DFT results

DFT (r2SCAN) predicts that tetragonal SnAl4SiTe2 [I-4, tetragonal] ((001) in-plane biaxial strain of +2%) has a ΔE vs. the undeformed cell of 5.598 meV per atom and an average of the two in-plane principal stresses (tension taken as positive) of 1.554 GPa. optB88-vdW predicts that hexagonal TaMoS2Se2 [P-6m2, hexagonal] has a DOS near EF (about ±0.2 eV) of 0.467 states/eV per atom. hybrid DFT (HSE06) predicts that monoclinic Al5AgIrY [C2/m, monoclinic] ([010] axis strained by +2%, remaining dimensions unchanged) has a calculated energy band gap of 0.00 eV. PET-OMAD-S (machine-learned potential) gives rhombohedral VTlBa2O6 [R-3, rhombohedral] (using the Ba2TlNbO6 cell parameters) an elastic stiffness constant C44 of 38.29 GPa, a ν (Hill average) of 0.331, a longitudinal wave velocity of the polycrystalline aggregate of 4.384 km/s, a polycrystalline transverse sound velocity of 2.206 km/s and a Debye temperature from elastic constants of 300.0 K. WC predicts that monoclinic HgAg2SiSeTe3 [Cm, monoclinic] (Cm ordering, 50% unlike pairs) (remark: doubtful: it includes the strain energy of another functional's geometry) has a formation energy per atom of 0.06 eV/atom. DFT (r2SCAN) predicts that tetragonal Al2Ir2FeMnTa2 [P-4m2, tetragonal] (remark: without LO-TO splitting) has a top zone-centre optical mode of 348 1/cm. WC gives orthorhombic Lu3CaSe4 [Cmmm, orthorhombic] (using the CaLa3Se4 cell parameters) a calculated energy band gap of 0.00 eV. DFT (r2SCAN) predicts that tetragonal Hf4Ba5Se13 [I4/mmm, tetragonal] (using the Ba5Hf4S13 cell parameters) has a mean NN distance of 2.682 Å and an average distance from the Se site to its first coordination shell of 2.514 Å.